optB88-vdW//r2SCAN+rVV10 gives the reaction pyrrole → NC4H4* + H* (by N-H scission, opening one of the surface's Si-O bonds) on methylated amorphous SiO2 (a model of SiOCH), with 2.8 Si-CH3 and 1.4 OH per nm² (1.45 nm² cell) (remark: not checked against measurements; one patch of a glass that a learned potential made; the slab may have a lower form) a reaction energy (from the separated reactants to the adsorbed products) of 1.00 eV. r²SCAN predicts that N on Si's site next to interstitial H in diamond cubic Si in Fd-3m (charge 0, C3v symmetry, local vibrational mode: the 2nd highest of 3, 2-fold degenerate) has a share of the mode's kinetic energy (on the defect's N) of 0.77, a share of the mode's kinetic energy (on a Si 1.83 Å from the defect's N, the higher in share of 2 such) of 0.07, a share of the mode's kinetic energy (on a Si 1.83 Å from the defect's N, the lower in share of 2 such) of 0.07 and a share of the mode's kinetic energy (on a Si 1.84 Å from the defect's N) of 0.06. PBE0-D3(BJ)//ωB97X-D3(BJ) predicts that the gas-phase dissociation InMe3(CO) → InMe3 + CO (remark: not checked against measurements) has a bond dissociation energy at 0 K of 0.18 eV. r²SCAN predicts that a Zn atom (bonded to 5 O; 3.67 Å from the defect) at an O vacancy (charge 0; the missing O was bonded to 2 In and 2 Ga; nearest metals In at 1.6 Å, Ga at 2.0 Å, Ga at 2.4 Å, In at 2.6 Å and Zn at 2.9 Å) in glassy InGaZnO4 (remark: not checked against measurements; a learned potential made the glass; with the core hole its sign may differ) has an initial-state Zn 1s binding-energy shift (relative to its element's mean in the defect-free film) of -0.34 eV and an initial-state Zn 1s binding-energy shift (relative to the same atom without the defect) of 0.08 eV. r2SCAN-D4//ωB97X-D3(BJ) predicts that the gas-phase dissociative ionization e⁻ + ZrF4(OMe2) → ZrF3(OMe2) + F⁺ + 2 e⁻ (remark: not checked against measurements) has a thermochemical threshold energy at 0 K of 24.28 eV. DD-PBE0 on HSE06 geometries predicts that interstitial N in wurtzite GaN in P63mc (charge +1, spin 1, about Cs symmetry, nucleus: Ga with 4 N at 1.90 to 1.96 Å, 1.96 Å from the atom with the most spin) has a quadrupole coupling eQVzz/h of ⁶⁹Ga of 43.8 MHz and a net spin on the atom (in its Voronoi cell) of 0.034 electrons. transition-state theory on optB88-vdW//r2SCAN+rVV10 predicts that the reaction O-H* + Ru(EtCp)(NC4H4) → O-Ru(EtCp)* + pyrrole (Ru(EtCp)(NC4H4) = (ethylcyclopentadienyl)(pyrrolyl)ruthenium) on amorphous HfO2 surface bearing 6.7 OH groups per nm² (1.19 nm² cell, gas at 10 Pa) (remark: r2SCAN+rVV10 missed its lab check on sticking probabilities; one patch of a glass that a learned potential made) has a Arrhenius activation energy of the reaction from the adsorbed state (250 °C) of 1.52 eV, a log10 of the rate constant of the reaction from the adsorbed state in s⁻¹ (250 °C) of -2.3, a log10 of the reverse rate constant in s⁻¹ (250 °C) of 12.3 and a log10 of the reaction probability per collision (250 °C) of -4.4. ωB97M-V without VV10//ωB97X-D3(BJ) gives gaseous tBuSH (name: tert-butanethiol) (remark: not checked against measurements) a mean static electronic polarizability of 11.0 Å³.